DFT results

tetragonal Lu6Cu2ZnAg3 [I4mm] was studied in SevenNet-l3i5 (machine-learned potential), where its elastic stiffness c44 equals 24.57 GPa, its Poisson's ratio (Voigt–Reuss–Hill average) equals 0.356, its polycrystalline longitudinal sound velocity equals 3.237 km/s, its transverse wave speed c_T in a polycrystalline solid equals 1.530 km/s and its θ_D from the mean sound velocity equals 184.6 K.